rutile-type TiO2 with 1 Si substituted for Ti per 8 formula units, (110) film clamped to the lattice of RuO2, space group P1, the ideal rutile cell's axes a ≤ b, single domain at 0 K and fixed strain by r²SCAN+rVV10 with PBEsol's Born charges and ε∞ (remark: this method missed its lab check; a very soft mode makes the permittivity uncertain normal to the film; for one orientation of the dopants; the cell is polar, so this may be a frozen ferroelectric's response; undoped rutile TiO2 comes out much too soft) -> lowest principal static permittivity 107, middle principal static permittivity 158, highest principal static permittivity 318
B solute at the Σ9(114)[1-10] STGB in bcc W, 0.85 nm² per solute atom by RPBE (remark: only its sign in r2SCAN was checked against measurements) -> Rice-Wang change in the work of separation per solute atom (negative if embrittling) (solute left where the cleavage finds it) 0.56 eV
scandium trialuminide (space group Pm-3m, No. 221), Ta_Al center by DFT-r2SCAN (remark: not checked against measurements) -> solution energy (against bulk Ta and bulk Al) 1.23 eV
a-In–Ga–Zn–O with cation ratio In:Ga:Zn = 1:3:2, Ga atom (bonded to 5 O; 3.18 Å from the defect) at an O vacancy holding one H (charge -1; as H on metal; the missing O was bonded to 1 Ga and 3 Zn; nearest metals Ga at 1.6 Å, Zn at 1.6 Å, Ga at 2.0 Å, Ga at 3.2 Å and Ga at 3.3 Å) by LAK on r²SCAN geometries (remark: such values missed their lab check; a learned potential made the glass; it may ionize in a larger cell; metals trap two of the electrons, and in HSE06 such forms are almost never as stable as charge +1) -> quadrupole coupling C_Q of ⁷¹Ga 17.6 MHz
diamond cubic silicon (space group Fd-3m, No. 227), Nb_Si center, q = +1, Nb displaced from the lattice site after relaxation by DFT-r2SCAN -> distance from Nb to Si (the 3 nearest Si among the neighbors of Nb and of its starting site) 2.46 Å, stretching force constant between Nb and Si (the 3 nearest Si among the neighbors of Nb and of its starting site) 10.0 eV/Å², distance from Nb to Si (the 4th nearest Si among the neighbors of Nb and of its starting site) 2.78 Å, stretching force constant between Nb and Si (the 4th nearest Si among the neighbors of Nb and of its starting site) 2.8 eV/Å², distance from Nb to Si (the 5th to 7th nearest Si among the neighbors of Nb and of its starting site) 3.12 Å, stretching force constant between Nb and Si (the 5th to 7th nearest Si among the neighbors of Nb and of its starting site) 0.5 eV/Å²
substitutional defect Ge_Se in an unsupported 2H-WSe2 sheet one monolayer thick by r²SCAN+rVV10 (remark: not checked against measurements) -> formation energy when neutral (from diamond-structure Ge and solid Se) 3.30 eV
HCO* → CH* + O* on Mo(321) by r²SCAN+rVV10//rev-vdW-DF2 (remark: the same calculation in rev-vdW-DF2 missed its lab check) -> activation barrier from the adsorbed reactant 0.26 eV
silicon at the symmetric [1-10] tilt boundary Σ3 (112) of fcc aluminum, replacing Al, 1.28 solute atoms per nm² by DFT-r2SCAN (remark: the solute changed the boundary's structure) -> shortest Si-Al distance 2.64 Å, expansion normal to the boundary, relative to the clean one -0.23 Å
a-In–Ga–Zn–O with cation ratio In:Ga:Zn = 10:1:1, O atom (bonded to 4 In; 2.87 Å from the defect) at interstitial H (charge +1; as a hydroxyl; nearest metals Zn at 2.2 Å, In at 2.6 Å, In at 2.7 Å, In at 2.8 Å and In at 2.9 Å) by DFT-r2SCAN (remark: such values missed their lab check; a learned potential made the glass) -> quadrupole coupling C_Q of ¹⁷O 3.54 MHz, field-gradient asymmetry η 0.42
α-quartz silica (space group P3_221, No. 154), N_i center by DD-RSH-CAM (remark: a lower state may be missing; the host's gap may be too wide; this method missed its lab check) -> transition level above valence band (+2/+1) 3.43 eV, transition level below conduction band (+2/+1) 7.49 eV, transition level above valence band (+1/0) 4.14 eV, transition level below conduction band (+1/0) 6.78 eV, transition level above valence band (0/-1) 7.15 eV, transition level below conduction band (0/-1) 3.77 eV
a-In–Ga–Zn–O with cation ratio In:Ga:Zn = 5:1:6, O atom (bonded to 1 In and 3 Zn; 3.79 Å from the defect) at interstitial H (charge -1; as H on metal; nearest metals Zn at 1.6 Å, Zn at 1.7 Å, In at 2.7 Å, In at 3.4 Å and Ga at 3.6 Å) by LAK on r²SCAN geometries (remark: such values missed their lab check; a learned potential made the glass; usually not the lowest form at this charge; includes a lasting rearrangement of the glass) -> quadrupole coupling C_Q of ¹⁷O -1.67 MHz
Cl⁻ formation from gaseous IrOCl3 by electron-induced ion-pair dissociation, leaving IrOCl2⁺ by PBE0-D3(BJ)//ωB97X-D3(BJ) (remark: not checked against measurements) -> thermochemical threshold energy at 0 K 8.25 eV
beryllium-doped P6₃mc GaN with 2.08% substitution on the gallium sublattice (9.2×10²⁰ dopant atoms/cm³), without spin-orbit coupling, periodic arrangement of neutral dopant atoms, undoped bulk r2SCAN cell dimensions by HSE06 on r²SCAN geometries (remark: this method missed its lab check) -> computed change in the band gap (undoped host with as many holes in jellium) -0.029 eV, rise of the absorption edge (undoped host with as many holes in jellium) 0.226 eV, optical effective mass (undoped host with as many holes in jellium) 1.30 m_e, unscreened plasma energy (undoped host with as many holes in jellium) 0.985 eV
Cl⁻ formation from gaseous MoFCl2 by electron-induced ion-pair dissociation, leaving MoFCl⁺ by B2GP-PLYP-D3(BJ)//ωB97X-D3(BJ) (remark: not checked against measurements) -> thermochemical threshold energy at 0 K 9.24 eV
aqueous [Fe(S2O3)(H2O)5]⁺ ion, octahedral, sextet, ligand bound by 1 S; ligand, in any protonation state: thiosulfate by ωB97M-V/SMD//B3LYP-D4 with no outer waters -> HOMO energy -9.613 eV, LUMO energy (may be a diffuse state) -2.274 eV, continuum solvation energy -489.4 kJ/mol, dipole moment (about the center of mass) 32.10 D
wurtzite ZnO (space group P63mc), Cu on Zn's site, charge +1, spin 1, about C1 symmetry, nucleus: Zn with 4 O at 1.95 to 2.05 Å, 3.22 Å from the atom with the most spin by r²SCAN on HSE06 geometries -> quadrupole coupling eQVzz/h of ⁶⁷Zn 14.5 MHz, net spin on the atom (in its Voronoi cell) 0.007 electrons
the reaction SiCl2OC(CH3)(CHC(CH3)(O))* → SiClOC(CH3)(CHC(CH3)(O))* + Cl* on Si-terminated PtSi(011) (axes b < a < c) by optB88-vdW//rev-vdW-DF2 (remark: not checked against measurements) -> reaction energy (each species adsorbed separately) -0.27 eV
bixbyite In2O3 (space group Ia-3), vacancy of In, charge +2, spin 3/2, on the In site with 6 O at a mean 2.19 Å, about C2 symmetry, nucleus: In with 6 O at 2.15 to 2.24 Å, 4.79 Å from the atom with the most spin by PBEsol on HSE06 geometries (remark: a lower, rearranged state exists; the state is in doubt; the ground state is unsure; not a gapped ground state in this method; the sign means little, as η is near 1) -> quadrupole coupling eQVzz/h of ¹¹⁵In -80.7 MHz
the gas-phase ion-pair formation e⁻ + Al(SiH3) → Al⁺ + SiH3⁻ + e⁻ by PBE0-D3(BJ)//ωB97X-D3(BJ) (remark: not checked against measurements) -> thermochemical threshold energy at 0 K 7.13 eV
C-doped GaAs (F-43m, 3.4×10²⁰ cm⁻³, 1.56% of As sites substituted), neutral dopants in a periodic supercell, lattice constants fixed at the undoped r2SCAN values, -43m site symmetry by DFT-r2SCAN (remark: not checked against measurements) -> mean nearest-neighbor distance of C 2.054 Å, displacement of C from the lattice site 0.00 Å, mean nearest-neighbor distance of the replaced atom in the undoped host 2.454 Å
Zr2Al (space group I4/mcm) by DFT-r2SCAN (remark: not checked against measurements) -> Fermi surface area summed over both spins 23.8 Å⁻², mean Fermi velocity 3.74 ×10⁵ m/s, density of states at the Fermi level 0.918 states/(eV atom)
bare (110) face of NiAl, Ti atom (bonded to 4 Br, and to Ni of the surface) of intact adsorbed TiBr4, coverage = 1.08/nm2 by RPBE ΔSCF on r²SCAN+rVV10 geometries (remark: not checked against measurements; less sure for a transition metal in a compound) -> core-level Ti 2p3/2 binding-energy shift (relative to Ti bonded to 4 Br in gaseous TiBr4, after adding the adsorbate-free surface's work function) -4.22 eV
reaction Ta((CH3)3CNH)(NH2)* → Ta((CH3)3CN)(NH2)* + H* on N-terminated ε-TaN(10-11) by harmonic transition-state theory on optB88-vdW//rev-vdW-DF2 (remark: the same calculation in rev-vdW-DF2 missed its lab check on barriers; the barrier may be too low, as DFT didn't follow the whole path) -> log10 of the forward rate constant in s⁻¹ (200 °C) 8.4, log10 of the forward rate constant in s⁻¹ (300 °C) 9.4, log10 of the forward rate constant in s⁻¹ (400 °C) 10.1, log10 of the backward rate constant in s⁻¹ (300 °C, per site at unit coverages) -2.1
Al/Co-terminated CoAl(110) with adsorbed cyclo-CH2CH2CH2CH2CH2 by r²SCAN+rVV10//rev-vdW-DF2 (remark: the same calculation in rev-vdW-DF2 missed its lab check on binding energies; the slab's lower magnetic state isn't used) -> harmonic free energy of adsorption at 10 Pa (200 °C) 0.54 eV, harmonic free energy of adsorption at 10 Pa (300 °C) 0.79 eV, harmonic free energy of adsorption at 10 Pa (400 °C) 1.03 eV
low-density a-InGaZnO4 (ρ = 5.53 g/cm³), O atom (bonded to 1 In and 3 Zn; 2.79 Å from the defect) at an O vacancy holding one H (charge +1; as H on metal; the missing O was bonded to 3 Ga and 1 Zn; nearest metals Ga at 2.1 Å, Zn at 2.2 Å, Ga at 2.4 Å, Ga at 2.5 Å and Ga at 3.1 Å) by DFT-r2SCAN (remark: not checked against measurements; a learned potential made the glass; the structure isn't a minimum in HSE06; without the cell's charged background, about 0.2 eV higher per unit of positive charge; with the core hole its sign may differ) -> initial-state O 1s binding-energy shift (relative to its element's mean in the defect-free film) 0.28 eV, initial-state O 1s binding-energy shift (relative to the same atom without the defect) 0.24 eV
polar orthorhombic (Pca21) HfO2 with Ce on 12.5% of the cation sites, (001) film at +2% biaxial strain, one quasi-random Hf28Ce4O64 cell by DFT-r2SCAN (remark: not checked against measurements) -> mean static permittivity (at fixed strain) 27.5, static permittivity normal to the film (at fixed strain) 28.8, mean optical permittivity 5.00, static permittivity along the long axis a (at fixed strain) 22.6, static permittivity along b (at fixed strain) 31.2, static permittivity along the polar axis c (at fixed strain) 28.8
Ti(HBr)(NH)(ads) → Ti(NH)(ads) + HBr(ads) on mixed-terminated (N/Ti) TiN(100) by harmonic transition-state theory on rev-vdW-DF2 (remark: this method missed its lab check on barriers; freeing the products takes more than this barrier; a reactant or product has no intact minimum) -> log10 of the forward rate constant in s⁻¹ (200 °C) 8.8, log10 of the forward rate constant in s⁻¹ (300 °C) 9.6, log10 of the forward rate constant in s⁻¹ (400 °C) 10.2
gaseous SeMe(SH), name: methyl(sulfanyl)selenium by ωB97M-V//ωB97X-D3(BJ) (remark: not checked against measurements) -> vertical ionization energy 8.86 eV, adiabatic ionization energy 8.25 eV, adiabatic electron affinity 0.63 eV, anion vertical detachment energy 2.00 eV
gas-phase dissociative electron attachment e⁻ + MoCl4(NMe2) → MoCl3(NMe2)⁻ + Cl by r²SCAN-D4//ωB97X-D3(BJ) (remark: not checked against measurements) -> thermochemical threshold energy at 0 K 0.64 eV
amorphous indium-zinc oxide (2:1 In:Zn), O atom (bonded to 3 In and 1 Zn; 3.46 Å from the defect) at interstitial H (charge +1; as a hydroxyl; nearest metals Zn at 2.3 Å, In at 2.6 Å, In at 2.6 Å, Zn at 2.6 Å and In at 2.9 Å) by DFT-r2SCAN (remark: such values missed their lab check; a learned potential made the glass) -> quadrupole coupling C_Q of ¹⁷O 1.69 MHz, field-gradient asymmetry η 0.09
the gas-phase reaction SiCl3(CH2CH2CH3) + SiH3NHSiH3 → SiCl2(N(SiH3)2)(CH2CH2CH3) + HCl, second reactant: a molecular model of an imide bridge; surface modeled: silicon nitride by ωB97M-V//ωB97X-D3(BJ) (remark: not checked against measurements) -> reaction enthalpy at 298 K 12.4 kJ/mol, Gibbs energy of reaction at 100 °C and 1 bar 31.4 kJ/mol, Gibbs energy of reaction at 200 °C and 1 bar 35.9 kJ/mol, Gibbs energy of reaction at 300 °C and 1 bar 40.3 kJ/mol, Gibbs energy of reaction at 400 °C and 1 bar 44.5 kJ/mol
the reaction SiHI* → SiI* + H* on Cu(111) by r²SCAN+rVV10//rev-vdW-DF2 (remark: the same calculation in rev-vdW-DF2 missed its lab check) -> activation barrier from the adsorbed reactant 0.42 eV